First-principles data

According to DFT (r2SCAN), an O atom (bonded to 1 In, 1 Ga and 1 Zn; 3.37 Å from the defect) at an O vacancy holding one H (charge -1; as H on metal; the missing O was bonded to 1 Ga and 2 Zn; nearest metals Ga at 1.6 Å, Zn at 2.4 Å, Zn at 2.8 Å, Zn at 3.3 Å and Ga at 3.3 Å) in low-density a-InGaZnO4 (ρ = 5.53 g/cm³) (remark: such values missed their lab check; a learned potential made the glass; metals trap two of the electrons, and in HSE06 such forms are almost never as stable as charge +1) has a C_Q (e²qQ/h) of ¹⁷O of 5.47 MHz and a quadrupole asymmetry parameter η of 0.26.